Simulation summary

PBE0-D3(BJ) on r2SCAN+rVV10 geometries gives one HCl molecule in densified amorphous SiO2 (at one cell's bottleneck, in a ring of 11 Si and 11 O atoms, centred 1.39 Å from the nearest atom of the undisturbed glass, closest contact H to O 2.03 Å) (remark: not checked against measurements; the glass is a bond-switching model; for the intact gas, which may also react with the glass) an ETS − E_gas for permeation (TS: highest point of the easiest path through the glass, gas: free-gas reference state) of 3.13 eV and a diffusion barrier (highest point on the lowest-barrier path through the glass, relative to the lowest-energy site) of 2.86 eV.